Relaxed structures from a DFT study of S on Ge's site at the 30° Shockley partial in Ge (Fd-3m)

They can include metastable forms and reference structures, such as a clean host or a free molecule. Learned potentials proposed many of the starting structures, and made any amorphous part.

The defect in the dipole's cell (Ge575S), relaxed in r2SCAN:
576
Lattice="21.4749 -19.7064 0.976 20.3655 19.7064 -0.8394 0 0 16.0607" pbc="T T T"
Ge 12.512 9.43 -0.34
Ge 28.772 10.245 -0.275
Ge 17.223 6.148 -0.163
Ge 26.489 6.965 -0.171
Ge 19.524 9.419 -0.152
Ge 26.469 9.414 -0.19
Ge 14.845 10.261 -0.233
Ge 14.864 12.741 -0.226
Ge 17.279 3.689 -0.089
Ge 24.238 3.686 -0.058
Ge 24.185 6.14 -0.123
Ge 19.546 6.961 -0.129
Ge 21.845 10.234 -0.143
Ge 21.852 12.693 -0.12
Ge 17.212 13.53 -0.143
Ge 24.169 13.512 -0.144
Ge 17.265 15.991 -0.077
Ge 24.206 15.969 -0.082
Ge 21.937 2.86 -0.039
Ge 19.61 16.813 -0.042
Ge 19.747 -0.416 0.094
Ge 15.202 0.406 0.078
Ge 22.047 0.405 0.077
Ge 19.887 -2.871 0.198
Ge 12.938 -0.43 0.155
Ge 12.97 -2.902 0.288
Ge 26.873 -2.864 0.288
Ge 29.327 -6.943 0.432
Ge 10.747 -6.305 0.461
Ge 31.66 -6.083 0.529
Ge 10.741 -3.898 0.459
Ge 31.673 -3.585 0.487
Ge 8.411 -7.029 0.585
Ge 6.144 -2.899 0.7
Ge 34.038 -2.802 0.854
Ge 6.21 -0.412 0.873
Ge 3.956 0.428 0.964
Ge 41.264 -0.419 1.071
Ge 38.965 0.419 1.108
Ge 34.251 -0.345 1.244
Ge 4.236 2.887 1.196
Ge 6.604 3.688 1.279
Ge 6.648 6.156 1.367
Ge 34.559 3.769 1.486
Ge 34.58 6.205 1.538
Ge 8.996 6.943 1.58
Ge 11.345 10.275 1.639
Ge 13.711 6.141 1.747
Ge 29.939 7.036 1.718
Ge 29.935 9.467 1.717
Ge 9.603 -0.655 1.792
Ge 11.436 2.811 1.754
Ge 32.255 3.008 1.754
Ge 13.755 3.674 1.835
Ge 27.652 6.168 1.835
Ge 16.038 6.968 1.823
Ge 16.024 9.435 1.791
Ge 18.356 10.243 1.848
Ge 25.313 10.228 1.829
Ge 25.312 12.677 1.846
Ge 18.457 2.865 1.947
Ge 27.688 3.717 1.909
Ge 20.711 6.139 1.891
Ge 23.025 6.956 1.886
Ge 23.001 9.411 1.864
Ge 18.37 12.705 1.869
Ge 20.699 13.521 1.892
Ge 23.074 16.807 1.946
Ge 25.401 2.872 1.959
Ge 20.77 3.682 1.957
Ge 20.75 15.98 1.958
Ge 16.29 -0.418 2.14
Ge 23.222 -0.417 2.096
Ge 30.078 -0.389 2.075
Ge 11.751 0.383 2.135
Ge 18.591 0.41 2.103
Ge 25.505 0.417 2.084
Ge 18.761 -16.82 2.178
Ge 21.085 -15.988 2.16
Ge 21.134 -13.529 2.24
Ge 21.064 -3.691 2.217
Ge 16.422 -2.875 2.229
Ge 23.374 -2.872 2.228
Ge 16.522 -12.689 2.301
Ge 23.461 -12.709 2.26
Ge 16.522 -10.239 2.331
Ge 23.477 -10.247 2.296
Ge 18.833 -9.42 2.291
Ge 25.806 -9.433 2.346
Ge 18.809 -6.966 2.281
Ge 25.794 -6.969 2.328
Ge 14.172 -6.166 2.348
Ge 21.121 -6.147 2.272
Ge 14.129 -3.711 2.293
Ge 28.077 -3.68 2.334
Ge 32.241 0.64 2.339
Ge 28.122 -6.146 2.411
Ge 9.583 -3.012 2.433
Ge 30.396 -2.819 2.415
Ge 30.492 -10.276 2.512
Ge 11.894 -9.463 2.459
Ge 11.882 -7.023 2.481
Ge 32.841 -6.944 2.57
Ge 7.257 -6.224 2.615
Ge 7.278 -3.783 2.654
Ge 35.19 -6.154 2.762
Ge 35.239 -3.689 2.833
Ge 7.582 0.373 2.798
Ge 37.608 -2.89 2.924
Ge 2.829 -0.425 2.954
Ge 0.544 0.419 2.999
Ge 37.89 -0.431 3.129
Ge 35.634 0.407 3.181
Ge 7.802 2.823 3.269
Ge 35.701 2.886 3.432
Ge 10.175 6.082 3.624
Ge 33.428 7.013 3.568
Ge 10.173 3.584 3.686
Ge 31.102 3.886 3.731
Ge 31.093 6.292 3.718
Ge 12.509 6.942 3.726
Ge 12.513 9.427 3.677
Ge 26.474 9.423 3.831
Ge 14.852 10.242 3.79
Ge 28.785 10.241 3.757
Ge 14.876 12.71 3.805
Ge 14.949 2.857 3.889
Ge 28.87 2.896 3.899
Ge 17.27 3.686 3.93
Ge 17.214 6.149 3.854
Ge 24.194 6.143 3.897
Ge 19.538 6.961 3.887
Ge 26.499 6.973 3.851
Ge 19.521 9.421 3.862
Ge 21.842 10.238 3.872
Ge 21.855 12.697 3.892
Ge 17.215 13.52 3.882
Ge 24.176 13.515 3.869
Ge 24.223 15.974 3.927
Ge 21.946 2.865 3.98
Ge 24.247 3.688 3.964
Ge 17.274 15.981 3.955
Ge 19.611 16.808 3.983
Ge 19.788 -0.412 4.109
Ge 26.644 -0.411 4.118
Ge 15.077 0.404 4.127
Ge 22.083 0.41 4.101
Ge 28.91 0.426 4.058
Ge 22.221 -16.817 4.158
Ge 17.636 -15.978 4.211
Ge 24.561 -15.988 4.187
Ge 17.593 -3.695 4.238
Ge 19.894 -2.868 4.214
Ge 12.769 -0.455 4.234
Ge 17.67 -13.522 4.287
Ge 24.618 -13.526 4.27
Ge 19.985 -12.701 4.259
Ge 26.958 -12.714 4.34
Ge 19.992 -10.243 4.295
Ge 15.366 -9.422 4.35
Ge 22.311 -9.425 4.3
Ge 15.344 -6.972 4.343
Ge 22.29 -6.967 4.289
Ge 24.612 -6.153 4.32
Ge 17.649 -6.149 4.29
Ge 24.558 -3.695 4.257
Ge 12.972 -2.903 4.311
Ge 26.873 -2.861 4.304
Ge 13.067 -10.263 4.435
Ge 26.984 -10.244 4.367
Ge 29.333 -6.946 4.443
Ge 29.323 -9.43 4.49
Ge 10.7 -6.175 4.487
Ge 31.671 -6.091 4.538
Ge 10.684 -3.712 4.492
Ge 31.687 -3.597 4.48
Ge 8.405 -7.02 4.612
Ge 6.185 -2.931 4.707
Ge 34.084 -2.854 4.84
Ge 6.4 -0.462 4.817
Ge 4.097 0.406 4.924
Ge 32.324 0.631 4.911
Ge 41.248 -0.426 5.135
Ge 34.475 -0.42 5.169
Ge 38.973 0.419 5.191
Ge 4.256 2.876 5.199
Ge 6.616 3.678 5.273
Ge 6.656 6.15 5.372
Ge 34.592 3.777 5.467
Ge 34.593 6.212 5.545
Ge 32.303 2.974 5.623
Ge 9.001 6.94 5.59
Ge 11.343 10.275 5.655
Ge 11.404 2.793 5.785
Ge 13.699 6.129 5.769
Ge 16.03 6.958 5.847
Ge 29.961 7.001 5.773
Ge 16.022 9.426 5.817
Ge 29.947 9.441 5.756
Ge 25.309 10.227 5.847
Ge 13.736 3.656 5.856
Ge 27.715 3.702 5.907
Ge 20.711 6.142 5.904
Ge 27.664 6.155 5.852
Ge 23.024 6.958 5.899
Ge 22.997 9.412 5.879
Ge 18.355 10.235 5.867
Ge 18.376 12.697 5.888
Ge 25.304 12.676 5.869
Ge 20.704 13.518 5.909
Ge 30.293 -0.357 5.97
Ge 18.459 2.868 5.96
Ge 25.421 2.867 5.977
Ge 20.769 3.686 5.971
Ge 20.76 15.977 5.974
Ge 23.087 16.808 5.957
Ge 16.323 -0.42 6.109
Ge 23.242 -0.415 6.137
Ge 18.611 0.413 6.091
Ge 25.539 0.412 6.131
Ge 18.761 -16.814 6.199
Ge 21.083 -15.981 6.182
Ge 21.065 -3.689 6.235
Ge 16.425 -2.876 6.237
Ge 23.377 -2.871 6.245
Ge 21.134 -13.523 6.26
Ge 16.532 -12.682 6.31
Ge 23.46 -12.7 6.279
Ge 16.526 -10.234 6.346
Ge 23.481 -10.239 6.312
Ge 18.837 -9.417 6.308
Ge 18.81 -6.963 6.301
Ge 25.806 -6.958 6.342
Ge 21.123 -6.145 6.29
Ge 14.134 -3.715 6.316
Ge 28.109 -3.659 6.341
Ge 11.575 0.357 6.258
Ge 11.896 -9.465 6.447
Ge 25.812 -9.424 6.362
Ge 11.885 -7.028 6.445
Ge 14.178 -6.169 6.357
Ge 28.139 -6.131 6.419
Ge 30.444 -2.798 6.41
Ge 30.493 -10.279 6.526
Ge 32.836 -6.945 6.589
Ge 7.247 -6.228 6.644
Ge 9.549 -3.002 6.583
Ge 7.254 -3.79 6.707
Ge 35.188 -6.168 6.78
Ge 35.24 -3.708 6.853
Ge 37.596 -2.888 6.944
Ge 2.907 -0.424 6.921
Ge 7.392 0.412 6.921
Ge 0.625 0.419 6.98
Ge 37.796 -0.419 7.177
Ge 35.521 0.46 7.225
Ge 9.529 -0.649 7.256
Ge 7.764 2.846 7.302
Ge 35.673 2.921 7.454
Ge 10.165 6.088 7.645
Ge 33.434 7.011 7.578
Ge 10.153 3.593 7.708
Ge 31.199 3.652 7.744
Ge 31.157 6.125 7.727
Ge 12.503 6.945 7.744
Ge 12.51 9.431 7.694
Ge 26.471 9.41 7.843
Ge 14.848 10.249 7.813
Ge 28.778 10.232 7.772
Ge 14.871 12.723 7.832
Ge 14.962 2.856 7.901
Ge 28.895 2.883 7.905
Ge 17.276 3.691 7.944
Ge 24.189 6.139 7.909
Ge 17.22 6.15 7.871
Ge 19.542 6.963 7.903
Ge 26.495 6.962 7.859
Ge 19.522 9.421 7.882
Ge 21.842 10.237 7.889
Ge 21.85 12.695 7.913
Ge 17.217 13.521 7.895
Ge 24.166 13.515 7.889
Ge 29.148 0.442 8.035
Ge 21.943 2.861 7.992
Ge 24.246 3.685 7.97
Ge 17.277 15.981 7.967
Ge 24.204 15.971 7.951
Ge 19.62 16.81 7.996
Ge 19.755 -0.414 8.131
Ge 26.818 -0.406 8.107
Ge 15.196 0.406 8.11
Ge 22.058 0.406 8.118
Ge 22.238 -16.816 8.166
Ge 17.627 -15.977 8.231
Ge 24.575 -15.988 8.192
Ge 19.89 -2.869 8.23
Ge 12.933 -0.431 8.187
Ge 17.667 -13.52 8.304
Ge 24.626 -13.526 8.279
Ge 19.983 -12.699 8.277
Ge 26.966 -12.721 8.35
Ge 19.995 -10.241 8.311
Ge 22.315 -9.422 8.316
Ge 22.299 -6.962 8.303
Ge 17.639 -6.148 8.307
Ge 24.622 -6.146 8.332
Ge 17.586 -3.692 8.255
Ge 24.573 -3.685 8.267
Ge 12.968 -2.903 8.32
Ge 26.896 -2.861 8.31
Ge 13.05 -10.249 8.449
Ge 26.987 -10.248 8.38
Ge 15.361 -9.43 8.366
Ge 15.334 -6.979 8.361
Ge 29.324 -9.429 8.503
Ge 29.331 -6.944 8.457
Ge 10.746 -6.307 8.494
Ge 10.739 -3.899 8.491
Ge 31.685 -3.582 8.498
Ge 8.413 -7.038 8.625
Ge 31.665 -6.079 8.556
Ge 6.141 -2.895 8.732
Ge 34.076 -2.839 8.839
Ge 6.205 -0.409 8.904
Ge 3.95 0.43 8.996
Ge 41.314 -0.425 9.115
Ge 34.332 -0.395 9.17
Ge 39.034 0.416 9.159
Ge 4.234 2.888 9.227
Ge 6.603 3.689 9.309
Ge 6.647 6.157 9.398
Ge 34.567 3.771 9.51
Ge 34.586 6.206 9.561
Ge 8.996 6.945 9.611
Ge 29.977 6.959 9.742
Ge 29.953 9.412 9.749
Ge 11.343 10.282 9.672
Ge 9.599 -0.654 9.823
Ge 11.434 2.812 9.785
Ge 32.325 2.85 9.784
Ge 13.709 6.141 9.779
Ge 16.024 9.433 9.835
Ge 13.753 3.674 9.866
Ge 27.711 3.698 9.905
Ge 20.71 6.139 9.92
Ge 27.668 6.15 9.854
Ge 16.036 6.967 9.861
Ge 23.024 6.956 9.913
Ge 23 9.411 9.893
Ge 18.355 10.242 9.884
Ge 25.312 10.226 9.857
Ge 18.371 12.703 9.908
Ge 25.312 12.676 9.877
Ge 20.698 13.52 9.928
Ge 18.457 2.864 9.976
Ge 25.421 2.863 9.977
Ge 20.769 3.682 9.984
Ge 20.751 15.978 9.998
Ge 23.075 16.808 9.982
Ge 23.277 -0.416 10.115
Ge 30.272 -0.36 10.135
Ge 18.586 0.409 10.13
Ge 25.588 0.409 10.087
Ge 18.771 -16.818 10.207
Ge 21.092 -15.985 10.191
Ge 21.071 -3.688 10.246
Ge 16.286 -0.42 10.169
Ge 11.747 0.384 10.166
Ge 21.138 -13.526 10.273
Ge 16.528 -12.69 10.331
Ge 23.464 -12.707 10.292
Ge 23.48 -10.245 10.326
Ge 18.836 -9.419 10.322
Ge 18.813 -6.964 10.312
Ge 21.127 -6.144 10.302
Ge 14.127 -3.715 10.325
Ge 16.42 -2.877 10.26
Ge 23.385 -2.871 10.254
Ge 16.525 -10.24 10.361
Ge 25.809 -9.43 10.376
Ge 25.799 -6.965 10.357
Ge 14.171 -6.171 10.379
Ge 28.128 -6.143 10.436
Ge 28.095 -3.677 10.353
Ge 30.413 -2.811 10.434
Ge 30.491 -10.273 10.543
Ge 11.895 -9.47 10.491
Ge 11.88 -7.03 10.513
Ge 9.581 -3.011 10.464
Ge 32.527 0.508 10.549
Ge 32.835 -6.934 10.604
Ge 7.254 -6.22 10.645
Ge 7.277 -3.781 10.685
Ge 35.18 -6.132 10.805
Ge 7.578 0.376 10.829
Ge 35.217 -3.653 10.872
Ge 37.605 -2.889 10.959
Ge 2.837 -0.425 10.997
Ge 0.554 0.417 11.05
Ge 35.692 0.411 11.113
Ge 37.94 -0.44 11.173
Ge 7.801 2.824 11.3
Ge 35.716 2.877 11.437
Ge 33.425 6.99 11.595
Ge 10.172 3.586 11.717
Ge 31.116 3.75 11.728
Ge 10.175 6.084 11.655
Ge 12.511 9.431 11.709
Ge 31.116 6.193 11.764
Ge 12.509 6.945 11.758
Ge 28.788 10.23 11.769
Ge 14.845 10.256 11.827
Ge 14.864 12.732 11.845
Ge 14.949 2.856 11.918
Ge 28.846 2.899 11.927
Ge 17.215 6.144 11.886
Ge 24.196 6.139 11.919
Ge 19.538 6.959 11.917
Ge 26.503 6.964 11.867
Ge 19.522 9.419 11.894
Ge 26.477 9.415 11.854
Ge 21.843 10.236 11.902
Ge 21.857 12.696 11.924
Ge 17.209 13.524 11.917
Ge 24.177 13.515 11.9
Ge 28.979 0.45 12.044
Ge 21.949 2.861 12.002
Ge 17.27 3.683 11.96
Ge 24.252 3.683 11.978
Ge 17.262 15.984 11.993
Ge 24.225 15.974 11.96
Ge 19.603 16.808 12.018
Ge 19.794 -0.415 12.126
Ge 26.702 -0.414 12.149
Ge 22.093 0.406 12.107
Ge 22.222 -16.817 12.192
Ge 17.645 -15.977 12.245
Ge 24.561 -15.987 12.22
Ge 19.895 -2.872 12.241
Ge 15.074 0.403 12.156
Ge 17.67 -13.524 12.32
Ge 24.618 -13.525 12.303
Ge 19.986 -12.7 12.292
Ge 19.993 -10.243 12.326
Ge 22.313 -9.424 12.331
Ge 22.294 -6.965 12.319
Ge 17.646 -6.154 12.32
Ge 24.617 -6.15 12.349
Ge 17.592 -3.699 12.267
Ge 24.565 -3.691 12.286
Ge 12.971 -2.904 12.34
Ge 26.886 -2.864 12.324
Ge 12.767 -0.456 12.263
Ge 26.957 -12.715 12.372
Ge 26.982 -10.245 12.398
Ge 15.361 -9.434 12.38
Ge 15.341 -6.982 12.374
Ge 13.062 -10.281 12.467
Ge 29.319 -9.432 12.522
Ge 29.321 -6.949 12.474
Ge 10.699 -6.177 12.516
Ge 10.683 -3.713 12.521
Ge 31.642 -3.606 12.502
Ge 8.407 -7.027 12.633
Ge 31.652 -6.096 12.576
Ge 6.186 -2.927 12.737
Ge 33.974 -2.768 12.832
Ge 6.403 -0.459 12.851
Ge 34.115 -0.251 12.907
Ge 4.101 0.408 12.963
Ge 41.24 -0.426 13.182
Ge 38.96 0.421 13.244
Ge 4.257 2.877 13.231
Ge 6.617 3.68 13.305
Ge 6.657 6.151 13.403
Ge 34.574 3.695 13.509
Ge 34.557 6.158 13.574
Ge 9.002 6.943 13.621
Ge 11.343 10.28 13.687
Ge 11.405 2.794 13.815
Ge 32.218 2.991 13.774
Ge 13.7 6.128 13.798
Ge 29.952 7.001 13.776
Ge 16.023 9.426 13.843
Ge 29.942 9.442 13.768
Ge 13.737 3.656 13.886
Ge 27.692 3.707 13.939
Ge 20.713 6.139 13.931
Ge 27.655 6.159 13.878
Ge 16.031 6.958 13.875
Ge 23.026 6.955 13.923
Ge 23 9.409 13.906
Ge 18.356 10.236 13.897
Ge 25.311 10.223 13.871
Ge 18.376 12.698 13.918
Ge 25.307 12.673 13.896
Ge 20.704 13.518 13.939
Ge 18.462 2.864 13.986
Ge 25.403 2.866 14.002
Ge 20.773 3.682 13.996
Ge 20.759 15.977 14.004
Ge 23.086 16.808 13.987
Ge 16.325 -0.421 14.134
Ge 23.225 -0.421 14.147
Ge 30.099 -0.321 14.121
Ge 18.615 0.41 14.111
Ge 25.517 0.411 14.13
Ge 18.76 -16.814 14.236
Ge 21.083 -15.981 14.216
Ge 21.134 -13.522 14.292
Ge 16.507 -12.716 14.345
Ge 23.461 -12.698 14.31
Ge 23.482 -10.235 14.343
Ge 18.825 -9.432 14.339
Ge 18.803 -6.974 14.331
Ge 21.117 -6.153 14.32
Ge 14.134 -3.716 14.344
Ge 21.061 -3.695 14.263
Ge 16.425 -2.878 14.265
Ge 23.373 -2.876 14.271
Ge 11.578 0.357 14.288
S 32.177 0.701 14.3
Ge 16.511 -10.258 14.377
Ge 25.814 -9.418 14.394
Ge 25.808 -6.949 14.375
Ge 14.176 -6.171 14.385
Ge 28.103 -3.637 14.377
Ge 11.894 -9.469 14.475
Ge 11.885 -7.032 14.474
Ge 28.142 -6.118 14.455
Ge 30.45 -2.779 14.462
Ge 30.492 -10.276 14.557
Ge 32.83 -6.937 14.619
Ge 9.55 -3.002 14.612
Ge 7.248 -6.227 14.664
Ge 7.256 -3.79 14.732
Ge 35.161 -6.098 14.798
Ge 35.184 -3.603 14.868
Ge 37.568 -2.865 14.967
Ge 2.903 -0.425 14.956
Ge 0.619 0.418 15.02
Ge 7.397 0.412 14.953
Ge 37.671 -0.392 15.179
Ge 35.321 0.444 15.172
Ge 9.533 -0.649 15.286
Ge 7.767 2.846 15.333
Ge 35.659 2.881 15.509
Ge 33.423 7.004 15.612
Ge 10.155 3.593 15.739
Ge 10.167 6.088 15.674
Ge 31.104 3.774 15.821
Ge 31.11 6.216 15.772
Ge 12.505 6.945 15.773
Ge 14.965 2.855 15.93
Ge 28.834 2.907 15.96
Ge 28.939 0.456 16.121
Ge 22.238 -16.816 16.199
Ge 24.575 -15.988 16.223
Ge 26.67 -0.414 16.159
Ge 17.61 -15.988 16.265
Ge 17.655 -13.531 16.337
Ge 24.626 -13.526 16.31
Ge 19.974 -12.706 16.307
Ge 19.988 -10.248 16.341
Ge 22.309 -9.427 16.347
Ge 22.291 -6.969 16.334
Ge 17.637 -6.151 16.337
Ge 17.585 -3.694 16.284
Ge 24.556 -3.694 16.3
Ge 26.966 -12.72 16.38
Ge 26.986 -10.247 16.411
Ge 15.357 -9.432 16.396
Ge 15.332 -6.98 16.39
Ge 24.613 -6.152 16.365
Ge 13.049 -10.253 16.478
Ge 29.323 -9.429 16.535
